Q: What does MVS give for the (100) surface plane of TeTi5 in Cmmm, #65 (film thickness 6.0 Å)?
A: The average DOS within approximately ±0.2 eV of the Fermi level is 1.210 states/eV per atom.

Q: What does SOGGA give for the (100) surface plane of Ni2Sc2Si in Immm, #71 (film thickness 5.8 Å)?
A: The average DOS within approximately ±0.2 eV of the Fermi level is 0.822 states/eV per atom.

Q: What does r²SCAN+SOC give for the (11-20) surface of TaWMo2P4 in P3m1 (4.8 Å film)?
A: The average DOS within approximately ±0.2 eV of the Fermi level is 0.437 states/eV per atom.

Task: estimate the DFT (PBEsol) result for a (110)-cut slab of InPdPtY (thickness ~12 Å, Al replacing the outermost In atoms) (remark: doubtful).
Answer: average DOS within approximately ±0.2 eV of the Fermi level 0.589 states/eV per atom

Q: What does r²SCAN+SOC give for Ge2Y3 in P4/mbm, #127?
A: The average DOS within approximately ±0.2 eV of the Fermi level is 0.809 states/eV per atom.

Task: estimate the TASK result for the (100) surface plane of PdRh3 in I4/mmm, #139 (film thickness 5.7 Å).
Answer: average DOS within approximately ±0.2 eV of the Fermi level 1.592 states/eV per atom

Q: What does r²SCAN-L give for AlGaPtSc in Cmc21, #36?
A: The average DOS within approximately ±0.2 eV of the Fermi level is 0.390 states/eV per atom.

Task: estimate the HSEsol result for a (110)-cut slab of CoGaGe (~10 Å thick, indexed on the ordered crystal's axes, outermost Co replaced by Ni).
Answer: average DOS within approximately ±0.2 eV of the Fermi level 0.443 states/eV per atom